| Crystal | Symmetry | System | Theory | Remark | Result |
|---|---|---|---|---|---|
| the second transition state in the aqueous cleavage of the Al-N bond of AlF2(H2O)-NHAl(OH)2(H2O) (a cluster model of AlN) by HCl | - | 3 further explicit waters, etchant at 1 mol/L, its parts already together, a path on which the metal first binds the new group; at this point: Al-N breaks | ωB97M-V/SMD//B3LYP-D4 | - | Al-N Wiberg bond order (bond to the leaving group) 0.11; intrinsic atomic orbital (IAO) charge on the Al center 1.44 e; q_IAO(leaving N) -1.07 e |
| (11-20) surface of 4H-SiC with H adsorbed on the remaining sites | - | reaction SiH2(g) + CH3* → CH2(SiH3)* (insertion in a surface bond) at a surface Si atom, a neighbouring C is H-terminated, 1.07 nm² supercell | r2SCAN+rVV10 | - | TS bond length of the new Si-C bond 2.31 Å; TS bond length of the new Si-H bond 1.51 Å; saddle-point distance R(C···H) of the bond broken in the reaction 1.55 Å; TS imaginary frequency (lower bound) 1139 cm⁻¹ |
| bare monoclinic ZrO2(-111) | - | In atom (bonded to 3 C, and to O of the surface) of intact adsorbed InMe3, coverage 0.75 per nm² | HSE06 ΔSCF on r2SCAN+rVV10 geometries | not checked against measurements | binding-energy shift ΔEB of the In 3d5/2 peak from In with 3 C neighbours in trimethylindium vapour -1.69 eV |
| gaseous Rh(CO)(N2) | - | name: carbonyl(dinitrogen)rhodium | G0W0@ωB97X-D3(BJ)//ωB97X-D3(BJ) | not checked against measurements | binding energy of the occupied level numbered 7 from the HOMO, degenerate sets counted once 15.0 eV; binding energy of the occupied level numbered 8 from the HOMO, degenerate sets counted once 15.8 eV; binding energy of the occupied level numbered 9 from the HOMO, degenerate sets counted once 16.8 eV; binding energy of the occupied level numbered 10 from the HOMO, degenerate sets counted once 17.3 eV; binding energy of the occupied level numbered 11 from the HOMO, degenerate sets counted once 18.8 eV; binding energy of the occupied level numbered 12 from the HOMO, degenerate sets counted once 20.4 eV |
| Ru36Al54N10 as a non-crystalline solid | - | melted and then quenched | GGA-PBEsol | a learned potential made the glass | N-to-closest-N separation (typ.) 2.81 Å; typical d(N–nearest Ru) 2.35 Å; typical d(N–nearest Al) 1.88 Å; Ru-to-closest-Ru separation (typ.) 2.76 Å; typical d(Ru–nearest Al) 2.45 Å; Al-to-closest-Al separation (typ.) 2.66 Å |
| second intermediate in the aqueous cleavage of the Si-Ge bond of Si(OH)-Ge at a corner of a ten-atom cage cut from silicon and capped with H, as on a (111) face, with Si elsewhere (a cluster model of SiGe) by HF | - | 3 further explicit waters, etchant at 1 mol/L, associative path; at this point: with the bond broken and a new group on the center | ωB97M-V/SMD//B3LYP-D4 | - | Si-Ge Wiberg bond order (bond to the leaving group) 0.03; intrinsic atomic orbital (IAO) charge on the Si center 1.11 e; q_IAO(leaving Ge) -0.32 e; Wiberg bond index (WBI) for the new Si-F bond 0.56 |
| hexagonal La2O3 | - | Al_La–H_i, charge +1, C1 but nearly Cs symmetry, local vibrational mode: the 2nd highest of 7, a bend or wag of H across its bond to O | r²SCAN | - | H→D isotope shift of the defect's harmonic vibrational frequency -220.3 cm⁻¹; H/D wavenumber ratio in the harmonic approximation on deuteration of the defect 1.377; harmonic isotopic shift on replacing ¹⁶O with ¹⁸O at a site 0.97 Å from the defect's H -1.0 cm⁻¹ |
| zinc-blende ZnS | F-43m | Co_i defect | DD-RSH-CAM | a lower state may be missing; this method missed its lab check on levels | zero-phonon transition energy for hole capture by the q = +1 defect 2.11 eV; lattice reorganization energy λ (h⁺ capture, initial q = +1) 0.71 eV; peak emission energy Eem for hole capture at charge +1 (if radiative) 1.39 eV; spectral width of the emission at T = 300 K (h⁺ capture, initial q = +1) 0.47 eV |
| ordered Hf0.5Zr0.5O2 | Pc | Si_Hf–Sr_Hf, polar orthorhombic phase, Hf and Zr in alternate (001) planes, charge -2, atom: Si with 4 O at 1.66 to 1.72 Å, part of the defect | HSE06 ΔSCF on r2SCAN geometries | such values missed their lab check; the frozen core may make Si's shifts 10 to 20% too large | Si 2p BE shift referenced to the silicon-on-hafnium defect with charge 0 -0.45 eV |
| SiH(CH3)3 + SiF2 → CH3SiH(CH3)SiF2CH3 (insertion, gas phase) | - | - | PW6B95-D3(BJ)//ωB97X-D3(BJ) | the same calculation in ωB97M-V missed its lab check on activation energies | 298 K activation enthalpy for the singlet channel measured from the separated-reactant asymptote 116.3 kJ/mol |
| a-InGaZnO (In:Ga:Zn = 2:1:3) | - | O atom (of a hydroxyl; neighbours In at 2.12 Å (which has 4 O), In at 2.32 Å (5 O), In at 2.60 Å (6 O); H at 0.973 Å; 0.97 Å from the defect) at interstitial H (charge +1; as a hydroxyl; nearest metals In at 2.5 Å, In at 2.7 Å, In at 2.8 Å, Zn at 2.9 Å and Zn at 3.1 Å) | LAK on r2SCAN geometries | such values missed their lab check; a learned potential made the glass | ¹⁷O quadrupolar coupling constant C_Q -6.10 MHz; EFG tensor asymmetry 0.67 |
| 2% biaxially compressed free-standing ML 2H-WSe2 containing one Cl_Se defect | - | - | HSE | such values missed their lab check | (1+/0) thermodynamic transition level above the valence band edge 1.40 eV; (1+/0) thermodynamic transition level below the conduction band edge 0.75 eV; ε(+1/0) vs. vacuum -4.00 eV; (0/1-) thermodynamic transition level above the valence band edge 1.97 eV; (0/1-) thermodynamic transition level below the conduction band edge 0.18 eV; ε(0/-1) vs. vacuum -3.44 eV |